Crystal  Space group  Case  Method  Remark  Result
ilmenite-type zinc metagermanate  R-3, #148  -  PBE0-1/3  -  calculated largest Eg near the Fermi energy 6.233 eV; calculated HOMO-LUMO gap 6.233 eV
ZrNi4Ag  F-43m  Au substituting for Ag, 1 in 4  r2SCAN meta-GGA  -  unit-cell parameter a 6.777 Å; avg. dopant–NN distance (16 neighbors) 2.841 Å; change in average atomic volume -0.013 %
InAl5N6  P3m1, #156  neutral In vacancy, 48-atom supercell, elemental reference states  PET-OMat-S (machine-learned potential)  -  energy of formation 4.39 eV
V3W2Al  P4/mmm, #123  neutral antisite W on the Al sublattice, 24-atom supercell, elemental reference states  revTPSS  doubtful: it includes the strain energy of another functional's geometry  energy of formation 0.59 eV
Mg4Pt5Al  P4/mmm, #123  neutral antisite Mg on the Pt sublattice (site 1 of 3), 40-atom supercell, elemental reference states  BEEF-vdW  doubtful: it includes the strain energy of another functional's geometry  energy of formation 1.80 eV
bismuth(III) sulfide  R-3c, #167  (0001) slab, t_film = 9.3 Å  DFT (PBEsol)  -  surface energy γ 0.39 J/m2
Pt5Ni  Pm, #6  -  EAM (force field)  -  cell volume per atom 14.4 Å^3/atom
ordered SnS0.5Se1.5  Cm, #8  two-dimensional crystal, layer number N = 1  HSE06+D3  -  calculated minimum direct band gap 1.775 eV
ordered In0.2Al0.8P  I-4m2, #119  Cd replacing In, 1 out of 5  PET-OMat-S+D3(BJ) (machine-learned potential)  -  substitutional energy 0.74 eV
MgHf3N4  Pm-3m, #221  neutral N vacancy (next to 4 Hf and 2 Mg), 32-atom supercell, elemental reference states  DFT (PBEsol)  -  energy of formation 4.03 eV
NiAgF2  R-3m, #166  (11-20) slab, t_film = 8.7 Å  DFT (PBEsol)  -  work function 4.38 eV
manganese tetraboride  -  (010)-oriented film, approximately 11 Å thick  r2SCAN meta-GGA  -  spin polarisation in the vicinity of the Fermi level 7.72 %; largest atomic spin magnetic moment 1.762 Bohr magnetons
ordered Ga2S1.5Te1.5  Cm, #8  two-dimensional crystal, layer number N = 1  DFT-LDA  -  cleaving energy 0.19 J/m2
Ti8CN4  P-4m2, #115  -  optB88-vdW  -  electronic DOS in a window of about ±0.4 eV centered on the Fermi energy 0.563 states/eV per atom
AuSn3Sb  P2_1/c, #14  (010) slab, t_film = 6.7 Å  r2SCAN meta-GGA  -  surface energy γ 0.37 J/m2
CaMo6S8  R-3  P substituting for S (next to 1 Ca and 3 Mo), 1 in 16  SevenNet-0 (machine-learned potential)  -  substitutional energy 0.96 eV